DFT results

crystal, system, method, remark, result
"α-quartz SiO2(0001) with 9.7 OH per nm², all in geminal Si(OH)2 pairs", "etch step (*O)2Si(OH)2 + HF(g) → (*O)2SiF(OH) + H2O(g) (HF replacing OH, with a neighbouring group of the surface as the proton's relay), 1.44 nm^2 surface supercell", r2SCAN+rVV10, -, "zero-point energy correction to the activation barrier, relative to the adsorbed state -0.05 eV; ZPE correction to the transition-state energy (vs. separated reactants) 0.03 eV; ZPE contribution to the adsorption energy of the unreacted adsorbed state 0.08 eV; ZPE correction to the reaction energy (separated reactants → separated products) 0.00 eV"
silicon (100) surface in the 2×1 reconstruction with one fluorine atom at each end of every dimer, "etch step (*Si)2(*SiF)SiF + H2O(g) → (*Si)2(*SiF)Si(OH) + HF(g) (H2O replacing F), supercell cross-section 1.18 nm²", r2SCAN+rVV10, -, ΔZPE‡ (relative to the adsorbed state) -0.06 eV; zero-point energy correction to the TS energy with respect to the isolated reactants 0.02 eV; ZPE(adsorbed reactant state) − ZPE(separated reactants) 0.07 eV; ZPE correction to the reaction energy (separated reactants → separated products) -0.03 eV
"clean Ge(001)-2×1, with its top layer of Si", "reaction BH3(g) → BH2* + H* (dissociative adsorption) at the two atoms of one dimer (bare Si and bare Si), 2.56 nm² cell", r2SCAN+rVV10, the saddle covers only a later part of the step, "ZPE(TS) − ZPE(initial state of the path) -0.04 eV; ZPE correction to the transition state energy, referenced to the separated reactants 0.05 eV"
α-AlF3(01-12) at the pentacoordinated surface site, "ligand transfer F* + SiHCl(CH3)2 → Cl* + SiHF(CH3)2, which hands Cl to a top Al atom (originally bonded to 5 F), 1.92 nm^2 surface supercell", r2SCAN+rVV10, -, "zero-point energy correction to the activation barrier, relative to the adsorbed state -0.01 eV; ZPE correction to the transition-state energy (vs. separated reactants) 0.03 eV; ZPE contribution to the adsorption energy of the unreacted adsorbed state 0.03 eV"
"NH2/NH-terminated β-Si3N4(0001) (6.0 and 6.0 nm⁻², respectively)", "etch step (*N)2SiF2 + NH3(g) → (*N)SiF2(NH2) + *NH (NH3 breaking the Si-N back bond; once the site has reacted with 1 HF; the site also has a dative bond to *NH2), 1.50 nm^2 surface supercell", r2SCAN+rVV10, -, "zero-point energy correction to the activation barrier, relative to the adsorbed state 0.02 eV; ZPE correction to the transition-state energy (vs. separated reactants) 0.08 eV; ZPE contribution to the adsorption energy of the unreacted adsorbed state 0.07 eV"